Calculated properties

| formula | space group | case | method | remark | result |
|---|---|---|---|---|---|
| La2Rh3AlSi4 | #115 | neutral vacant Rh site (VRh) (5-fold site), calculated in a cell of 30 atoms | LAK | - | density of electronic states g(E) within roughly 0.4 eV on either side of the Fermi level 0.450 states/eV per atom |
| Mo3N2 | #15 | neutral vacant Mo site (VMo), calculated in a cell of 30 atoms | r2SCAN+SOC | - | density of electronic states g(E) within roughly 0.4 eV on either side of the Fermi level 0.538 states/eV per atom |
| Ti2Ta5Nb | #139 | neutral vacant Ta site (VTa) (next to 8 Ta), calculated in a cell of 32 atoms | r2SCAN+SOC | - | density of electronic states g(E) within roughly 0.4 eV on either side of the Fermi level 1.354 states/eV per atom |
| Y2Pt4Al3Ge | P-4m2 | neutral Ge interstitial, 30-atom cell | r2SCAN+SOC | - | density of electronic states g(E) within roughly 0.4 eV on either side of the Fermi level 0.432 states/eV per atom |
| LaTiSb2 | P4/nmm | - | r2SCAN+SOC | - | density of electronic states g(E) within roughly 0.4 eV on either side of the Fermi level 0.677 states/eV per atom |
| Sc4Si3 | #220 | Ge-on-Si substitution (GeSi), 1 out of 12 | DFT-r2SCAN | - | density of electronic states g(E) within roughly 0.4 eV on either side of the Fermi level 0.458 states/eV per atom |
| Co3Si | #140 | Zn-on-Si substitution (ZnSi), 1 out of 8 | DFT-PBEsol | - | density of electronic states g(E) within roughly 0.4 eV on either side of the Fermi level 1.284 states/eV per atom; near-E_F spin polarization -45.22 %; total spin magnetic moment of the cell 22.43 μ_B; max. atomic spin moment m_s 1.191 μ_B |
| Ca4HfNb3N8 | #166 | O-on-N substitution (ON) (next to 3 Ca and 3 Nb), with 6.25% oxygen | DFT-PBEsol | - | density of electronic states g(E) within roughly 0.4 eV on either side of the Fermi level 0.309 states/eV per atom |
| TaNb2N3 | #44 | - | DFT-r2SCAN | - | density of electronic states g(E) within roughly 0.4 eV on either side of the Fermi level 0.097 states/eV per atom |
| Nb2VAu | #123 | Ta-on-Nb substitution (Ta_Nb), with 25% tantalum | MS-PBEl | - | density of electronic states g(E) within roughly 0.4 eV on either side of the Fermi level 0.929 states/eV per atom |
| Pt6ZnSb | P4/mmm | - | DFT-PBEsol | - | density of electronic states g(E) within roughly 0.4 eV on either side of the Fermi level 0.489 states/eV per atom |
| Hf4MnRh3 | #123 | - | DFT-PBEsol | - | density of electronic states g(E) within roughly 0.4 eV on either side of the Fermi level 0.712 states/eV per atom |
| Zr2GeAsTe2 | #115 | - | BEEF-vdW | - | density of electronic states g(E) within roughly 0.4 eV on either side of the Fermi level 0.364 states/eV per atom |
| Au4In7Bi | P-43m | neutral In vacancy (site 3 of 3), 24-atom cell | DFT-PBEsol | - | density of electronic states g(E) within roughly 0.4 eV on either side of the Fermi level 0.354 states/eV per atom |
| CoAg | #164 | Pd-on-Ag substitution (PdAg), 1 out of 18 | N12 | - | density of electronic states g(E) within roughly 0.4 eV on either side of the Fermi level 0.785 states/eV per atom; near-E_F spin polarization -60.02 %; total spin magnetic moment of the cell 29.05 μ_B; max. atomic spin moment m_s 1.668 μ_B |
| Cr2GaSe4 | Fd-3m | neutral Ga vacancy, 28-atom cell | DFT-PBEsol | - | density of electronic states g(E) within roughly 0.4 eV on either side of the Fermi level 0.211 states/eV per atom; near-E_F spin polarization 35.96 %; total spin magnetic moment of the cell 24.15 μ_B; max. atomic spin moment m_s 2.914 μ_B |
| LaY2Ga6 | P-31m | Al substituting for Ga, 1 in 18 | DFT-PBEsol | - | density of electronic states g(E) within roughly 0.4 eV on either side of the Fermi level 0.489 states/eV per atom |
| Ti10Ga3As3 | #189 | Nb-on-Ti substitution (NbTi) (next to 2 As, 3 Ga and 10 Ti), 1 out of 20 | DFT-HSE06 | - | density of electronic states g(E) within roughly 0.4 eV on either side of the Fermi level 0.459 states/eV per atom |
| AuAl | Pnma | Ga substituting for Au, 25% Ga | DFT-PBEsol | doubtful: the cells may differ in a second way, such as a distortion that only some of them made, so their differences needn't come from the stated change | density of electronic states g(E) within roughly 0.4 eV on either side of the Fermi level 0.269 states/eV per atom |
| HfSnS2Te2 | #156 | neutral vacant Sn site (VSn) (next to 6 S), calculated in a cell of 36 atoms | HSE06+D3(BJ) | - | density of electronic states g(E) within roughly 0.4 eV on either side of the Fermi level 0.474 states/eV per atom |
| SrCuO2 | #63 | W-on-Cu substitution (WCu), with 12.5% tungsten | DFT-PBEsol | - | density of electronic states g(E) within roughly 0.4 eV on either side of the Fermi level 0.198 states/eV per atom |
| Sr2IrZn7 | P-4m2 | - | r2SCAN+D3(BJ)+SOC | - | density of electronic states g(E) within roughly 0.4 eV on either side of the Fermi level 0.441 states/eV per atom |
| Ir3PtAl4 | #123 | neutral vacant Al site (VAl) (13-fold site), calculated in a cell of 32 atoms | BEEF-vdW | - | density of electronic states g(E) within roughly 0.4 eV on either side of the Fermi level 0.267 states/eV per atom |
| MgY2ScC | #123 | - | HISS | - | density of electronic states g(E) within roughly 0.4 eV on either side of the Fermi level 0.579 states/eV per atom |